DFT results

crystal  space group  system  method  remark  result
an extra Ir atom in amorphous LaAlO3  -  charge 0, mean over cells  r2SCAN  a learned potential made the glass  Bader charge of Ir at the highest-energy point of the migration path -0.14 e; net spin moment at the transition state of migration 1 Bohr magnetons; d<sub>NN</sub>(Ir) at the migration transition state 2.08 Å; saddle-point strain energy of the amorphous network during migration 1.25 eV
Cl on O's site in amorphous InGaZnO4  -  at an O site originally bonded to Ga at 1.83 Å, Ga at 1.85 Å, Zn at 1.96 Å  HISS  a learned potential made the glass; not checked against measurements; one site in one model  Fermi level, counted upwards from the conduction band minimum, at which the ion takes two electrons and parts into a neutral O vacancy and a distant ion (charge +1) 0.25 eV
amorphous oxide with a metal composition of In:Ga:Zn = 1:4:1  -  Ga atom (bonded to 4 O; to 5 O without the defect; 3.96 Å from the defect) at an O vacancy holding one H (charge -1; as H on metal; the missing O was bonded to 1 In and 3 Ga; nearest metals Ga at 1.8 Å, Ga at 2.0 Å, In at 2.5 Å, Ga at 2.5 Å and Ga at 3.1 Å)  HSE06 on r2SCAN geometries  such values missed their lab check; a learned potential made the glass; metals trap two of the electrons, and in HSE06 such forms are almost never as stable as charge +1  C_Q(⁷¹Ga) -17.6 MHz
first intermediate on the neutral-water route for aqueous cleavage of the Si–O bond of SiF<sub>3</sub>–OSi(OH)<sub>3</sub> (cluster model of SiO<sub>2</sub>)  -  2 further explicit waters, in pure water, associative path; at this point: adduct  B3LYP-D4/C-PCM  -  Si–O_LG distance (LG: leaving group) 1.623 Å
(0001)-oriented β-Si<sub>3</sub>N<sub>4</sub> with surface concentrations of 6.0 × 10¹⁴ NH<sub>2</sub>/cm² and 6.0 × 10¹⁴ NH/cm²  -  C atom (in a molecule with no bond to the surface; bonded to 2 H, N and C; one of 4 alike) of intact adsorbed Hf(NEtMe)4, adsorption density 0.67 nm⁻²  HSE06 ΔSCF on r2SCAN+rVV10 geometries  its lab check passed, but had no case like this  BE(C 1s) relative to E<sub>vac</sub> of the surface prior to adsorption (single-line experimental calibration) 290.33 eV
3C-SiC  F-43m  Ag on Si's site, 3C polytype, charge 0, spin 3/2, about Td symmetry, nucleus: Si with 4 C at 1.88 to 1.89 Å, 6.18 Å from the atom with the most spin, mean of 12 alike  HSE06  -  local spin population from Voronoi analysis 0.004 electrons; N<sub>p</sub>↑ − N<sub>p</sub>↓ in the atom's PAW sphere 0.002 electrons; integrated d spin density inside the atomic PAW sphere 0.001 electrons
InAl3As4  P-43m  Ge on In's site, an ordered alloy  r2SCAN with HSE06 band edges  a further charge may be stable; this method missed its lab check  highest stable defect charge state 1 e; lowest thermodynamically stable charge state 0.00 e
(0001) surface of fluorinated α-Al<sub>2</sub>O<sub>3</sub>, 15.3 F atoms/nm²  -  reaction Al* + 3 F* + N2H4(g) → Al vacancy + AlF3(N2H4)(g) at a top Al atom (originally bonded to 3 O and 3 F), 1.37 nm² surface cell  r2SCAN+rVV10  not checked against measurements  overall ΔE per removed atom 2.93 eV
alpha-quartz SiO2  P3221  Zr on Si's site next to interstitial Na, charge 0, spin 1/2, about C1 symmetry, nucleus: Zr with 4 O at 1.97 to 2.06 Å, part of the defect and with the most spin  HSE06  not checked against measurements; this charge is never the stable one  ⁹¹Zr quadrupole coupling constant C<sub>Q</sub> 66.5 MHz; quadrupole asymmetry parameter 0.55
balanced reaction Ni(CO)<sub>4</sub>(g) + 4 O<sub>3</sub>(g) ⟶ Ni(s) + 4 O<sub>2</sub>(g) + 4 CO<sub>2</sub>(g)  -  -  r2SCAN+rVV10//rev-vdW-DF2  this method missed its lab check, putting depositions too far uphill  electronic contribution to the reaction energy -17.18 eV; Gibbs free energy of reaction at 200 °C and 1 bar partial pressure of each gas -18.68 eV; Gibbs free energy of reaction at 300 °C and 1 bar partial pressure of each gas -19.02 eV; Gibbs free energy of reaction at 400 °C and 1 bar partial pressure of each gas -19.35 eV
Sc- and P-codoped o-HfO<sub>2</sub> (Pca2₁), Sc at 6.25% and P at 6.25% of the cation sublattice  -  0 GPa, one Hf<sub>28</sub>Sc<sub>2</sub>P<sub>2</sub>O<sub>64</sub> quasirandom supercell, spatially uniform +P to −P switching, cross-plane oxygen motion through Pbcm  PBEsol  not checked against measurements  transition-state energy for polarization switching, relative to the initial polar state 168.9 meV per formula unit; relative energy of the reversed state (initial state = 0, dopants not redistributed) -2.9 meV per formula unit; ferroelectric polarization P<sub>s</sub> along c, half of the total reversal 2P_s 80.9 μC/cm2
monoclinic ZrO2  P21/c  Ge on Zr's site next to Ta on Zr's site, in its lowest form at each charge  r2SCAN  not checked against measurements  P<sub>min</sub> (q = +1, E<sub>F</sub> at VBM), lowest principal value of the elastic dipole tensor P<sub>ij</sub> (P > 0 for expansion) -20.5 eV; elastic dipole tensor, middle principal component, q = +1, E<sub>F</sub> at VBM, positive if the defect expands the lattice -12.1 eV; highest principal component of the elastic dipole tensor, P<sub>max</sub> (charge state +1, Fermi level at the valence band maximum, positive for expansion of the host) -2.4 eV
reaction Ir(Me-amd)(CO)2* → Ir(Me-amd)(CO)* + CO* on Ir(111) precovered with 15.5 Zn per nm²  -  1.61 nm² cell, Me-amd: N,N'-dimethylacetamidinate  rev-vdW-DF2  -  length of the breaking Ir-C bond in the transition state 2.85 Å; magnitude of the TS imaginary frequency with the slab atoms held fixed 59 cm⁻¹; Bader charge on the adsorbate in the transition state (net) -0.70 e; E<sub>ZPE</sub>(TS) − E<sub>ZPE</sub>(IS) -0.06 eV
nitrided SiO<sub>2</sub>/4H-SiC(11-20)  -  Si atom (bonded to 1 H at 1.83 Å and 4 C at 1.89 to 1.94 Å; bonded to the added H; 3.8 Å into the 4H-SiC from the interface) at interstitial H (charge -1; 3.7 Å into the 4H-SiC from the interface) in a stack  r2SCAN ΔSCF on HSE06 geometries  atoms' shifts narrowly missed their lab check; one small model of the interface; the frozen core made Si's shifts 12% too large in test molecules  Si 2p binding energy shift with respect to the average in the interior of defect-free 4H-SiC -0.56 eV
a-GaZnO (Ga:Zn = 2:1)  -  O atom (bonded to 3 Ga; 3.35 Å from the defect) at an O vacancy (charge 0; the missing O was bonded to 2 Ga and 1 Zn; nearest metals Ga at 1.7 Å, Zn at 1.7 Å, Ga at 2.4 Å, Ga at 3.2 Å and Ga at 3.5 Å)  HSE06 on r2SCAN geometries  such values missed their lab check; a learned potential made the glass  C_Q(¹⁷O) 4.52 MHz
amorphous oxide with a metal composition of In:Ga:Zn = 3:2:1  -  O atom (bonded to 2 In and 1 Ga at 1.84 to 2.14 Å), no defects, quench #6  r2SCAN  such values missed their lab check; a learned potential made the glass  C_Q(¹⁷O) 5.58 MHz; η (EFG) 0.36
gas-phase HBr activation by W(CO)<sub>5</sub> through oxidative addition to yield WHBr(CO)<sub>5</sub>  -  -  r2SCAN-D4//ωB97X-D3(BJ)  the same calculation in ωB97M-V missed its lab check on transition metals' reaction enthalpies; the path may end in a higher isomer of the product  enthalpy of reaction at 298 K -104.0 kJ/mol
a-InGaO (In:Ga = 1:1)  -  O atom (bonded to 2 In and 2 Ga; 3.67 Å from the defect) at an O vacancy (charge 0; the missing O was bonded to 2 In and 2 Ga; nearest metals Ga at 1.3 Å, In at 1.9 Å, In at 2.2 Å, Ga at 2.6 Å and Ga at 3.6 Å)  HSE06 on r2SCAN geometries  such values missed their lab check; a learned potential made the glass  C_Q(¹⁷O) -2.42 MHz
reaction Ta(CH3NCH2)(N(CH3)2)4* → Ta(N(CH3)2)4* + CH3NCH2* on N-terminated ε-TaN(10-11)  -  -  RPBE//rev-vdW-DF2  -  activation energy (E<sub>a</sub>) relative to the adsorbed reactant state 0.14 eV
Ga<sub>2</sub>O<sub>3</sub> in the amorphous state  -  O atom (bonded to 3 Ga; 3.99 Å from the defect) at interstitial H (charge -1; as H on metal; nearest metals Ga at 1.5 Å, Ga at 2.5 Å, Ga at 2.8 Å, Ga at 3.2 Å and Ga at 3.4 Å)  r2SCAN  such values missed their lab check; a learned potential made the glass; usually not the lowest form at this charge  C_Q(¹⁷O) 5.89 MHz; η (EFG) 0.48
Ta  Im-3m  Cr migration by the interstitial mechanism  optB86b-vdW on r2SCAN geometries  not checked against measurements; activation energies built on it missed their lab check  activation energy for migration in three dimensions 0.26 eV
amorphous oxide with a metal composition of In:Ga:Zn = 3:1:2  -  O atom (bonded to 2 In and 2 Zn; 3.36 Å from the defect) at interstitial H (charge +1; as a hydroxyl; nearest metals Zn at 2.4 Å, Zn at 2.5 Å, Zn at 2.7 Å, Zn at 2.8 Å and Ga at 3.1 Å)  r2SCAN  not checked against measurements; a learned potential made the glass; without the cell's charged background, about 0.2 eV higher per unit of positive charge; with the core hole its sign may differ  initial-state O 1s core-level binding energy shift relative to the O average in the defect-free film -0.22 eV; O 1s binding energy shift in the initial-state approximation, relative to the same atom without the defect -0.26 eV
adsorbate-free Cu (100) facet  -  surface Cu atom (bonded to 8 Cu, and to Si and I of the adsorbate; 0.1 Å above the adsorbate-free surface's top heavy atom; one of 2 alike) beside reacted SiH2I2 (split into SiH2 (on Cu) and 2 × I (on Cu)), adsorption density 0.99 nm⁻²  r2SCAN+rVV10  other products may be lower  shortest Cu-Cu bond distance 2.49 Å; longest Cu–Cu bond length 2.65 Å; Cu–Si(ads) bond length 2.34 Å; Cu–I(ads) bond length 2.83 Å
interstitial H near the interface of amorphous La2O3 on amorphous SiO2  -  3.0 Å into the amorphous La2O3 from interface 2, bonded to 1 La + 1 O at charge +1, bonded to 3 La at charge -1  TASK  one site in one model; its depth differs with its charge; the same calculation in HSE06 missed its lab check  +1/-1 trap level above the valence band edge of amorphous La<sub>2</sub>O<sub>3</sub> 2.58 eV
clean Si(111)-(2×2) adatom surface  -  band of the Si-Ge stretch of GeH3 bonded to Si (mixed with the motion of the slab's own bonds; 2 modes per cell) at the reacting site after the step Ge2H6(g) → GeH3* + GeH3* (at an adatom and the nearest rest atom (bare Si and bare Si)), cell area 1.5 nm²  r2SCAN+rVV10  the product may have lower forms; less sure, as it couples to atoms that were held  intensity-weighted average harmonic wavenumber 434 cm⁻¹; harmonic vibrational frequency upon H-to-D isotopic substitution 433 cm⁻¹
rhodium silicide (RhSi)  #62  Sn<sub>i</sub> migration, cell setting with b < a < c  RPBE on r2SCAN geometries  not checked against measurements  E<sub>m</sub> along [010] 2.20 eV; activation energy for migration within the (100) plane 2.32 eV; activation energy for migration in three dimensions 2.36 eV; solution energy at the highest saddle point, relative to bulk Sn 5.43 eV
RuO2  P42/mnm  rutile-type structure, in tension along [110], other stresses relaxed  r2SCAN  run without spin, though a magnetic state lies lower at the highest stress; past the peak, where the crystal may have given way; past the first instability in r2SCAN  deformation energy ΔE at 9.7% strain in tension 106.0 meV per atom
AuAl2  Fm-3m  antisite disorder, long-range order parameter 0.00, where 1 is ordered and 0 random  r2SCAN on PBEsol geometries  the lattice partly rebuilt itself on relaxing; a cell changed shape, which a film might not allow; not fully relaxed  density of states at the Fermi level 0.29 states/(eV atom); energy per atom relative to the perfect crystal 0.312 eV atom⁻¹
Pt-Al compound PtAl<sub>2</sub>  #225  B interstitial defect (B<sub>i</sub>), energetically preferred kick-out site, B on the Pt site with the Pt atom pushed off-lattice, B coordinated by 8 Al  r2SCAN  -  Bader charge on B -3.01 e; volume of the B atom's Bader basin 24.3 Å3
reaction of aqueous HF with SiH(SiH<sub>3</sub>)(OH)-H (a cluster model of silicon) that breaks the Si-H bond  -  3 additional explicit water molecules, 1 M etchant, associative mechanism  LC-ωPBE-D3(BJ)/SMD//B3LYP-D4  this method missed its lab check  Gibbs energy of activation at 25 °C taken as the largest increase from the reactants or any preceding minimum 66.5 kJ/mol; log10 of the per-bond transition state theory rate in s⁻¹ at 25 °C in 1 M etchant 1.1
a-GaZnO (Ga:Zn = 1:5)  -  O atom (neighbours Zn at 1.82 Å (which has 3 O), Zn at 2.00 Å (4 O), Zn at 2.06 Å (4 O), Zn at 2.16 Å (4 O); 2.46 Å from the defect) at an O vacancy (charge +2; the missing O was bonded to 4 Zn; nearest metals Zn at 2.1 Å, Zn at 2.3 Å, Zn at 2.3 Å, Zn at 2.4 Å and Zn at 2.9 Å), broadening width 1 eV, energies corrected to reproduce the experimental peak in ZnO  r2SCAN with a full core hole  such values missed their lab check; a learned potential made the glass  O K-edge absorption onset at a cross section of 0.25 Mb 531.57 eV; O K-edge absorption centroid position in the 528–548 eV window 538.66 eV; E<sub>peak</sub> (O K-edge XAS, peak 1 of 5) 533.3 eV; O K-edge NEXAFS peak energy (2nd peak out of 5) 535.2 eV; E<sub>peak</sub> (O K-edge absorption, peak 3 of 5) 537.3 eV; O K-edge XAS peak position (4th of 5 peaks) 542.0 eV
Zn_6 cluster on monolayer WS<sub>2</sub>  -  before reaction with the surface  RPA@PBEsol//r2SCAN+rVV10  a larger cell may hold a lower, longer shape; not checked against measurements; its convergence wasn't tested  energy of the heaped or upright form relative to the flat-lying form 0.21 eV